Calculated properties

Within HSE06, I6KU (C2/m, monoclinic) is found to have a calculated least direct gap of 1.73 eV.
Within r2SCAN, NiSe4V2 (C2/m, monoclinic) is found to have a wavelength (dip in reflectance) of 520 nm and a reflectance (dip in reflectance) of 34 %.
Within r²SCAN shifted to the HSE06 gap + spin-orbit coupling, Ba3Bi3In (P63/m, hexagonal) is found to have a refractive index at long wavelengths of 3.21, an electronic permittivity of 10.3, a refractive index at 589 nm of 3.35, a birefringence at long wavelengths of 0.641, a birefringence at 589 nm of 0.615 and an onset of direct absorption at 1 per μm of 1.12 eV.
Within r²SCAN shifted to the HSE06 gap, BrCuO2Sr2 (R-3m, rhombohedral) is found to have an onset of direct absorption at 1 per μm of 4.34 eV, a calculated onset above band gap of 0.15 eV, an onset of direct absorption at 10 per μm of 4.72 eV, a direct absorption at 589 nm of 0.00 per μm and an efficiency of an ideal solar cell 0.5 μm thick by direct absorption of 0.0 %.
MnSc2 (I4/mmm, tetragonal) was studied in r²SCAN + spin-orbit coupling, where its magnetic anisotropy constant equals -0.22 MJ/m³, its magnetic anisotropy energy equals -0.090 meV per magnetic atom and its spin magnetisation equals 0.39 T.
Within r2SCAN, Sn8Bi (I4/mmm) is found to have an interband ε2 (3 eV) of 8.2 and an interband ε2 (5 eV) of 2.2.
AuSe3SrY (Cmcm, orthorhombic) was studied in r²SCAN+rVV10, where its field gradient Vzz (Sr) equals -1.77 ×10²¹ V/m², its field gradient's asymmetry (Sr) equals 0.86, its quadrupole coupling size (Sr) equals 13.1 MHz, its highest NQR line (Sr) equals 2.04 MHz, its field gradient Vzz (Y) equals 2.70 ×10²¹ V/m² and its field gradient's asymmetry (Y) equals 0.40.
Within r2SCAN, MgPt4TiZn2 (P4/mmm, tetragonal) is found to have a mean Bader basin volume (Mg) of 4.9 Å³, a mean Bader basin volume (Ti) of 8.9 Å³, a mean Bader basin volume (Pt) of 20.8 Å³ and a mean Bader basin volume (Zn) of 10.8 Å³.
ZnFeSiO4 (Cmcm) was studied in r²SCAN+U, where its mean Bader charge (Zn) equals 1.33 e, its mean Bader charge (Fe) equals 1.52 e, its mean Bader charge (Si) equals 3.30 e and its mean Bader charge (O) equals -1.54 e.
Within r2SCAN, Ag2GeO2F2 (C2/m) is found to have a hydrostatic bulk modulus of 90.0 GPa.
The 119Sn Mössbauer spectrum of CLiO7PSn (P21/m, monoclinic) was studied in r2SCAN, where its isomer shift against CaSnO3 or SnO2 (Sn) equals -0.10 mm/s, its quadrupole splitting (Sn) equals 0.73 mm/s, its field gradient Vzz (Sn) equals -8.15 ×10²¹ V/m² and its field gradient's asymmetry (Sn) equals 0.70.
Within r2SCAN, ThAuSi (P-6m2) is found to have an electrons per atom (filled shells, Th 6d) of 2.9, a band centre from the Fermi level (filled shells, Th 6d) of -2.49 eV, an electrons per atom (filled shells, Th 5f) of 0.5, a band centre from the Fermi level (filled shells, Th 5f) of -2.10 eV, an electrons per atom (filled shells, Au 5d) of 9.4 and a band centre from the Fermi level (filled shells, Au 5d) of -5.71 eV.
IrLi2Na2O4 (C2/m, monoclinic) was studied in r2SCAN, where its nearest neighbours (Li–O) equals 1.91 Å, its nearest neighbours (Ir–O) equals 2.03 Å and its nearest neighbours (Na–O) equals 2.32 Å.
Within r²SCAN+rVV10, C30H24Cl2CuN4O2 (P-1, triclinic) is found to have an electrons per atom (filled shells, N 2p) of 3.3, a band centre from the valence band top (filled shells, N 2p) of -5.91 eV, an electrons per atom (filled shells, H 1s) of 0.7, a band centre from the valence band top (filled shells, H 1s) of -6.07 eV, an electrons per atom (filled shells, Cu 3d) of 9.3 and a band centre from the valence band top (filled shells, Cu 3d) of -2.25 eV.
Within r2SCAN, K2O7P2Zn (P42/mnm, tetragonal) is found to have a shear modulus of 28.5 GPa, a Young's modulus of 72.4 GPa, a Poisson ratio of 0.27, a density of 3.02 g/cm³, a hydrostatic bulk modulus of 51.0 GPa and a universal anisotropy index of 0.28.
Within r2SCAN, B4FeIr4Y2 (Fmmm, orthorhombic) is found to have a quadrupole coupling size (B) of 0.893 MHz and a highest NQR line (B) of 0.496 MHz.